Computed values

Compound  Space group  System  Theory  Remark  Result
a single Mo adatom at a close-packed step, with Ta in every second site of its edge, of Mo(110)  -  -  RPBE  the same calculation in r2SCAN+rVV10 missed its lab check on metal adatoms; the added element's arrangement is assumed  atomic adsorption energy at the ascending step edge, relative to the free atom (negative if bound) -5.273 eV
CH3CH2CH2C(ads) → CH3CH2CHC(ads) + H(ads) on the Ni(111) surface  -  -  rev-vdW-DF2  not checked against measurements  ΔE of reaction with adsorbates at infinite separation 0.06 eV
hexagonal Ru  P6_3/mmc, no. 194  free-standing (10-10) slab, 1.41 nm thick,, 12 atomic layers, Ru termination top and bottom, bulk-truncated d12 = 0.78 Å  PBEsol on rescaled r2SCAN geometries  functionals differ widely on its moments  max. site magnetic moment 0.18 μB; min. on-site moment μ_min (negative if antiparallel to μ_max) 0.00 μB; net total of the atom-resolved magnetic moments (12-atom cell) 0.50 μB
hexagonal Y5Ge3C  P6_3/mcm, no. 193  r2SCAN lattice parameters and atomic positions  LAK  -  G/A (ballistic) across (0001) 0.383 ×10¹⁵ S/m²; G/A (ballistic) across (10-10) 0.134 ×10¹⁵ S/m²; G/A (ballistic) across (11-20) 0.134 ×10¹⁵ S/m²; G/A (ballistic) across (10-11) 0.306 ×10¹⁵ S/m²
amorphous 3:1:1 indium-gallium-zinc oxide  -  O atom (bonded to 2 In, 1 Ga and 1 Zn; 3.62 Å from the defect) at interstitial H (charge +1; as a hydroxyl; nearest metals In at 2.4 Å, In at 2.8 Å, Zn at 2.8 Å, In at 2.8 Å and In at 2.9 Å)  DFT (r2SCAN)  such values missed their lab check; a learned potential made the glass; the sign means little, as η is near 1  ¹⁷O quadrupole coupling constant (C_Q) 1.24 MHz; quadrupole asymmetry parameter η 0.98
beta-Si3N4  -  P dopant on a Si site paired with interstitial H (P_Si–H_i), lowest-energy structure taken separately for each charge  DD-r2SCAN  not checked against measurements  algebraically smallest eigenvalue of Pij, the elastic dipole tensor, in the -2 charge state with EF at the valence-band edge (positive if the crystal expands) 5.3 eV; second-largest principal value of the elastic dipole tensor Pij at q = -2 with the Fermi level at the valence band edge (positive sign for expansion) 11.7 eV; largest eigenvalue of the defect force-dipole tensor at charge -2, with the Fermi level at the valence band edge (positive when the defect expands the lattice) 16.8 eV
gas-phase reaction BiMe2(NCO) → BiMe2 + NCO  -  -  PBE0-D3(BJ)  not checked against measurements  bond-breaking enthalpy at 298 K 309.6 kJ/mol; ΔS of reaction at T = 298 K and p = 1 bar 154 J/(mol K)
third transition state in the aqueous cleavage of the Si-Si bond of Si(OH)-Si at a corner of a ten-atom cage cut from silicon and capped with H, as on a (111) face (a cluster model of silicon) by F⁻  -  3 further explicit waters, etchant at 1 mol/L, associative path; at this point: H transfer  ωB97M-V/SMD//B3LYP-D4  -  q_IAO(central Si) 1.14 e; IAO partial charge of the leaving silicon atom -0.16 e